Computed values

At the HISS level, interstitial hydrogen near the interface of an Al2O3 layer on In-terminated InAs(001) (2.1 Å into the InAs from interface 2, the lower cation-terminated (001) face of InAs against Al2O3, bonded to 1 As at charge +1, bonded to 1 In at charge -1) (remark: one site in one model; one charge is only metastable; includes a wider rearrangement of the stack; not converged with the cell's size; a charge may be bound only by the small cell; the same calculation in HSE06 missed its lab check) shows a thermodynamic charge transition level ε(+1/0) referenced to the InAs valence band maximum of 1.23 eV.